First-principles data

When the W–Ca complex (WHf–CaHf) in monoclinic HfO2 (space group P2_1/c) (charge -2, spin 1, about C1 symmetry, nucleus: Hf with 7 O at 2.05 to 2.23 Å, 3.41 Å from the atom with the most spin) is calculated with PBEsol on HSE06 geometries (remark: hardly checked against measurements for such a metal; the isotropic part lacks core polarization), the A_iso(¹⁷⁷Hf) is 5.97 MHz and the ¹⁷⁷Hf anisotropic hyperfine parameter b (A∥ = a + 2b) is 0.13 MHz.

When Hf on Al's site in theta-Al2O3 (space group C2/m) (charge 0, spin 1/2, on the Al site with 6 O at a mean 1.93 Å, about Cs symmetry, nucleus: Hf with 6 O at 2.04 to 2.25 Å, part of the defect and with the most spin) is calculated with PBEsol on HSE06 geometries (remark: hardly checked against measurements for such a metal; the orbital term is left out, and may be large; the isotropic part lacks core polarization), the A_iso(¹⁷⁷Hf) is 238 MHz and the ¹⁷⁷Hf anisotropic hyperfine parameter b (A∥ = a + 2b) is -10.4 MHz.

When Ag on Hf's site in HfZrO4 (space group Pc) (polar orthorhombic phase, Hf and Zr in alternate (001) planes, charge 0, spin 1/2, about C1 symmetry, nucleus: Hf with 7 O at 2.09 to 2.25 Å, 3.79 Å from the atom with the most spin) is calculated with r²SCAN on HSE06 geometries (remark: hardly checked against measurements for such a metal; the isotropic part lacks core polarization), the A_iso(¹⁷⁷Hf) is -9.29 MHz and the ¹⁷⁷Hf anisotropic hyperfine parameter b (A∥ = a + 2b) is 0.81 MHz.

When La on Hf's site next to La on Hf's site in HfSiO4 (space group I41/amd) (charge 0, spin 1, about C1 symmetry, nucleus: Hf with 8 O at 2.03 to 2.30 Å, 2.09 Å from the atom with the most spin) is calculated with r²SCAN on HSE06 geometries (remark: the defect's images may have set the spin's place; the isotropic part lacks core polarization), the A_iso(¹⁷⁷Hf) is -7.96 MHz and the ¹⁷⁷Hf anisotropic hyperfine parameter b (A∥ = a + 2b) is -0.27 MHz.

We ran PBEsol on HSE06 geometries on the Zn–Hf complex (ZnIn–HfIn) in bixbyite In2O3 (space group Ia-3) (charge +1, spin 1/2, on the In site with 6 O at a mean 2.19 Å and the In site with 6 O at a mean 2.19 Å, about C1 symmetry, nucleus: Hf with 6 O at 2.04 to 2.20 Å, part of the defect, 5.07 Å from the atom with the most spin) (remark: a lower, rearranged state exists; the isotropic part lacks core polarization) and found that its A_iso(¹⁷⁷Hf) is -1.08 MHz and its ¹⁷⁷Hf anisotropic hyperfine parameter b (A∥ = a + 2b) is 0.02 MHz.

We ran r²SCAN on HSE06 geometries on the Hf–Hf complex (HfLa–HfLa) in hexagonal La2O3 (space group P-3m1) (charge -1, spin 1/2, about C1 symmetry, nucleus: Hf with 6 O at 2.10 to 2.17 Å, part of the defect, 3.79 Å from the atom with the most spin) (remark: this charge is never the stable one; the cell is far too small for this state; the isotropic part lacks core polarization) and found that its A_iso(¹⁷⁷Hf) is 14.4 MHz and its ¹⁷⁷Hf anisotropic hyperfine parameter b (A∥ = a + 2b) is 0.28 MHz.